At the PBEsol level, YLu [P-6m2] (3/3 superlattice) shows a DOS near E_F (about ±0.4 eV) of 1.554 states/eV per atom.

According to PBEsol, AuAlZn [P4/mmm] (2/2 superlattice) has a DOS near E_F (about ±0.4 eV) of 0.331 states/eV per atom.

According to PBEsol, Ti4In [Immm] has a DOS near E_F (about ±0.4 eV) of 1.313 states/eV per atom.

At the r2SCAN level, ordered MgAu2Al0.5Ga0.5 [P-6m2] (2/2 superlattice) (remark: doubtful: differences from other cells or methods may come from unequal k-meshes, smearings or other settings) shows a DOS near E_F (about ±0.4 eV) of 0.205 states/eV per atom.

At the PBEsol level, Ir3NiAu [P2/c] (2/2 superlattice) shows a DOS near E_F (about ±0.4 eV) of 1.295 states/eV per atom and a largest atomic spin magnetic moment of 0.009 μ_B.

At the PBEsol level, δ-WN [P-6m2] shows a DOS near E_F (about ±0.4 eV) of 0.505 states/eV per atom.

According to PBEsol, BaCoRhAs2 [I-4m2] has a DOS near E_F (about ±0.4 eV) of 0.764 states/eV per atom.

According to HSE06, BaEuZn4Si3Ge [Cm] (2/2 superlattice) has a DOS near E_F (about ±0.4 eV) of 0.153 states/eV per atom, a spin polarization near E_F of 9.79 % and a largest atomic spin magnetic moment of 6.973 μ_B.

According to r2SCAN, Sr2CuO3 [Immm] has a DOS near E_F (about ±0.4 eV) of 0.122 states/eV per atom.

At the rev-vdW-DF2 level, ordered GePoTe0.5S0.5 [Pm] (1/1 superlattice) shows a DOS near E_F (about ±0.4 eV) of 0.316 states/eV per atom.

According to WC, CaLaTeSe [P4/mmm] (1/1 superlattice) has a DOS near E_F (about ±0.4 eV) of 0.389 states/eV per atom.

According to PBEsol, NbMoWAl [P4/mmm] (1 + 1 superlattice) has a DOS near E_F (about ±0.4 eV) of 0.856 states/eV per atom, a polycrystalline shear modulus in the Voigt-Reuss-Hill approximation of 75.32 GPa, an E_Hill of 202.6 GPa, a single-crystal elastic constant C11 of 341.4 GPa, a single-crystal elastic constant C12 of 125.2 GPa and a single-crystal elastic constant C13 of 193.1 GPa.

At the mBEEF level, PdTeSe [P-3m1] (2/2 superlattice) shows a DOS near E_F (about ±0.4 eV) of 0.420 states/eV per atom.

At the LDA level, CrC [P63/mmc] shows a DOS near E_F (about ±0.4 eV) of 0.568 states/eV per atom.

According to PBEsol, MoCr5 [Cmmm] has a DOS near E_F (about ±0.4 eV) of 0.792 states/eV per atom.

According to r2SCAN, MnCrB2 [I-4m2] (1/1 superlattice) has a DOS near E_F (about ±0.4 eV) of 0.475 states/eV per atom, a spin polarization near E_F of -8.38 % and a largest atomic spin magnetic moment of 2.183 μ_B.

According to r2SCAN, Ta3Te [Pm-3n] has a DOS near E_F (about ±0.4 eV) of 0.469 states/eV per atom.

At the PBEsol level, LiCu4In [F-43m] shows a DOS near E_F (about ±0.4 eV) of 0.429 states/eV per atom.

According to WC, Zn2VSe4 [I-4] has a DOS near E_F (about ±0.4 eV) of 0.314 states/eV per atom, a spin polarization near E_F of 94.72 % and a largest atomic spin magnetic moment of 1.003 μ_B.

At the HSE12s level, 1T-TaS2 [P-3m1] shows a DOS near E_F (about ±0.4 eV) of 0.404 states/eV per atom.

According to WC, Sr2FeCuO4 [Amm2] (1/1 superlattice) has a DOS near E_F (about ±0.4 eV) of 0.376 states/eV per atom, a spin polarization near E_F of -41.14 % and a largest atomic spin magnetic moment of 3.063 μ_B.

At the PBEsol level, Ni4SnBiSb2 [Pmm2] (2/2 superlattice) shows a DOS near E_F (about ±0.4 eV) of 0.533 states/eV per atom.

At the BEEF-vdW level, Hf4C [Pm-3m] shows a DOS near E_F (about ±0.4 eV) of 1.184 states/eV per atom.

At the r2SCAN level, ordered MoAs0.5P0.5 [Pmm2] (3/3 superlattice) shows a DOS near E_F (about ±0.4 eV) of 0.422 states/eV per atom.

According to LDA, Zr4CuP [P4/mcc] has a DOS near E_F (about ±0.4 eV) of 0.940 states/eV per atom.

According to TPSS, NbNi2 [Immm] has a DOS near E_F (about ±0.4 eV) of 0.748 states/eV per atom.

According to LDA, hcp Ru [P63/mmc] has a DOS near E_F (about ±0.4 eV) of 0.821 states/eV per atom.

According to vdW-DF2, ZrSnS2TeSe [Pm] (2/2 superlattice) has a DOS near E_F (about ±0.4 eV) of 0.251 states/eV per atom.

At the MS-PBEl level, LuSe [P6_3/mmc] shows a DOS near E_F (about ±0.4 eV) of 0.338 states/eV per atom.

According to vdW-DF2, TaCuNiPd [Pmm2] (2/2 superlattice) has a DOS near E_F (about ±0.4 eV) of 0.583 states/eV per atom.

According to SCAN, ZrTe [P-6m2] has a DOS near E_F (about ±0.4 eV) of 0.227 states/eV per atom.

At the HSE06 level, GdTi2Ir2 [I4/mmm] shows a DOS near E_F (about ±0.4 eV) of 0.555 states/eV per atom, a spin polarization near E_F of 8.85 % and a largest atomic spin magnetic moment of 7.342 μ_B.